DFT results

Task: estimate the r2SCAN+rVV10 result for the band of the O-H stretch of weakly hydrogen-bonded OH bonded to Mg and Si (one mode per cell) at the reacting site after the step Mg-O-H* + HfCl4 → Mg-O-HfCl3* + HCl (earlier: MgCp2 binds at O-H and loses Cp as CpH, then H2O replaces the grafted group's Cp with OH, releasing CpH) on α-cristobalite SiO2(101) with 4.9 single silanols per nm² (1.6 nm² cell) (remark: such values missed their lab check in r2SCAN+rVV10; the product may have lower forms; rough for a hydrogen-bonded group).
Answer: anharmonic wavenumber estimated from a Morse potential 3380 cm-1

Task: estimate the r2SCAN+rVV10 result for the band of the O-H stretch of weakly hydrogen-bonded OH bonded to Ga and In (one mode per cell) at the reacting site after the step O-H* + O-SiMe2(NMe2)* → (O)2SiMe2* + HNMe2 (earlier: SiMe2(NMe2)2 binds at O-H and loses NMe2 as HNMe2) on InGaZnO₄ (amorphous, surface OH: 6.9 nm⁻²) (simulation cell of 1.2 nm²) (remark: such values missed their lab check in r2SCAN+rVV10; one small patch, and a learned potential made the glass; the product may have lower forms; rough for a hydrogen-bonded group).
Answer: anharmonic wavenumber estimated from a Morse potential 3493 cm-1

Task: estimate the r2SCAN+rVV10 result for the band of the O-H stretch of hydrogen-bonded OH bonded to two Al (the lower in wavenumber of 2 such; one mode per cell) at the reacting site after the step O-H* + (O)2MoF4* → (O)3MoF3* + HF (earlier: MoF6 binds at O-H and loses F as HF, then the grafted group loses F as HF to another O-H) on hydroxyl-terminated α-Al₂O₃(0001) (15.3 μ-OH/nm²) (simulation cell of 1.4 nm²) (remark: such values missed their lab check in r2SCAN+rVV10; the product may have lower forms; rough for a hydrogen-bonded group).
Answer: anharmonic wavenumber estimated from a Morse potential 3340 cm-1

Q: What does r2SCAN+rVV10 give for the band of the symmetric N-H stretch of weakly hydrogen-bonded NH2 bonded to Si (3 modes per cell) at the reacting site before the step N-H* + RuCp2 → N-Ru(C5H5)* + CpH on β-Si3N4(0001) with 6.0 NH2 and 6.0 NH per nm² (1.5 nm² cell) (remark: such values missed their lab check in r2SCAN+rVV10; rough for a hydrogen-bonded group)?
A: The anharmonic wavenumber estimated from a Morse potential is 3339 cm-1.